Computed values

| Compound | Symmetry | System | Method | Remark | Result | measured |
|---|---|---|---|---|---|---|
| Er2ScNi2 | R-3 | interstitial H | r²SCAN | 4f moments left out | E_bind (single H interstitial) 1.01 eV; relaxation volume Ω_rel of an interstitial hydrogen atom -2.1 Å³; difference in total cell magnetic moment (with minus without one interstitial H atom) 0.00 Bohr magnetons | - |
| zincblende SZn | F-43m | - | r²SCAN | - | calculated density 4.14 g cm⁻³; decomposition energy (negative if stable) -599 meV/atom; E_coh per atom 3.19 eV/atom | density = 4.087 g/cm³ (cubic (-43m), single crystal), cohesive energy = 3.17 eV per atom (β, 298 K) |
| Cl2FNbO | Cmcm | - | HSE06 | - | calculated smallest direct band-gap energy Eg,dir 2.68 eV | - |
| F3Rh | R-3c | - | an optimally tuned hybrid (PBE-based) | - | tuned fraction of short-range exact exchange 21.3 %; ⟨r²⟩ − ⟨r⟩² of the Wannier function used for tuning 2.02 Å² | - |
| PtScZr | Fmmm | - | r²SCAN | - | volume per atom 21 Å^3/atom | - |
| Si: the Si(001) surface with 1 B and 4 Cl added, structure 3de7f1 | - | - | r²SCAN | - | energy referenced to the starting point -0.04 eV | - |
| Li2CdSiS4 | I-42m | - | r2SCAN+rVV10 | - | net spin moment 0.0 μ_B/atom | - |
| GaN: GaN with 1 Al and 2 H added, and 1 Ga removed, in charge state +2, structure b83d3d | - | - | Our DFT code (PBEsol) | - | energy referenced to the starting point -0.18 eV | - |
| CO2W2 | P63/mmc | compare: mixture | LDA | - | volume V calculated within the local density approximation (LDA) 10.81 Å^3/atom; LDA formation energy -1.462 eV/atom | - |
| Cu3Eu2P4 | P-4m2 | - | r²SCAN | the magnetic order is undecided | largest atom-resolved magnetic moment 6.70 Bohr magnetons; saturation magnetisation μ_0M_s 1.02 T; magnitude of the spin polarisation P at the Fermi energy 43 %; magnetic energy difference ΔE = E_other − EFM (lowest-energy other order) 3 meV per magnetic atom | - |
| BLiMgO3 | C2/c | - | r²SCAN | - | calculated density 2.65 g cm⁻³ | - |
| Al2AsS2Tl | P-4m2 | - | r2SCAN+rVV10 | - | volume per atom 23 Å^3/atom | - |
| Cu3Mg2SbO6 | C2/m | - | r²SCAN | - | calculated energy band gap 1.4 eV | - |
| Na4TeI2 | R-3m | - | r2SCAN+rVV10 | - | formation energy per atom -1.2 eV/atom | - |
| H13La3Sr2 | C2 | - | r²SCAN | - | volume per atom 13 Å^3/atom | - |
| magnesium-doped GaP with a dopant concentration of 10^15.6 cm⁻³, annealed at 475 °C after growth at 800 °C, an anion share of 0.5 and a hydrogen partial pressure of 10^−1 bar | - | - | Our DFT code (r2SCAN) | - | log10 of the hole concentration in cm⁻³ 15.60; supersaturation expressed as a chemical potential difference -0.952 eV | - |
| Li2CaO2 | P-3m1 | gap: G0W0, wavelength: 193, thickness: 500 | r²SCAN | - | calculated Kane energy parameter of the lowest vertical band-to-band transition 5.31 eV | - |
| cubic YOF | F-43m | - | TASK | - | calculated direct–fundamental bandgap difference (TASK) 0.05 eV | - |
| B2Mo5Sb | I4/mcm | - | r2SCAN+rVV10 | - | calculated density 9.40 g cm⁻³; E_coh per atom 5.80 eV/atom; electronic DOS g(EF) 0.66 per eV per atom | - |
| H6RuYb2(110) slab | Fm-3m | - | r2SCAN+rVV10 | - | γ_surf 1.4 J/m² | - |
| KRhP | P4/nmm | - | vdW-DF3-opt2 | - | volume per atom 26 Å^3/atom | - |
| K3O4P | Pnma | - | r²SCAN | - | formation energy per atom -2.4 eV/atom | formation enthalpy = -1950.2 kJ/mol, or -2.5266 eV/atom (298.15 K) |
| Ca2Ge4Mg4Nd(001) slab | C2/m | - | r²SCAN | - | electron work function 2.3 eV | - |
| NSn3Th | P4/nmm | non-spin-polarized | r²SCAN | - | calculated energy band gap 0.0 eV | - |
| DyInNi | P-62m | - | r²SCAN | - | calculated density 9.40 g cm⁻³; decomposition energy (negative if stable) 5 meV/atom; electronic DOS g(EF) 0.91 per eV per atom | - |
| Be15CdS16 | I-43m | - | r²SCAN | - | net spin moment 0.0 μ_B/atom | - |
| Br2Cl2OTl2 | I4/mmm | - | r2SCAN+rVV10 | - | formation energy per atom -0.6 eV/atom | - |
| GeLiRu | Cmcm | - | r²SCAN | - | calculated density 6.95 g cm⁻³; E_coh per atom 4.22 eV/atom; electronic DOS g(EF) 0.319 per eV per atom | - |
| F2STh | Cmcm | - | r²SCAN | - | volume per atom 17 Å^3/atom | - |
| Pb impurity in Ag at 320 °C and −1.5 GPa | - | - | VASP (PBE) | positive pressure is hydrostatic tension | barrier for the solute jump into a neighboring vacancy 0.308 eV; attempt rate 1.41 THz; Ea for solute diffusion 1.33 eV; log₁₀ solute diffusivity (cm²/s) -13.34 | - |
| Li3NpO5 | Cmcm | - | r2SCAN+rVV10 | - | formation energy per atom -2.5 eV/atom | - |
| rocksalt MnO | Fm-3m | - | r2SCANh | - | largest atom-resolved magnetic moment 4.23 Bohr magnetons; saturation magnetisation μ_0M_s 0.00 T; magnetic energy difference ΔE = E_other − EFM (lowest-energy other order) -87 meV per magnetic atom | ordered moment = 4.79 μB (for Mn) |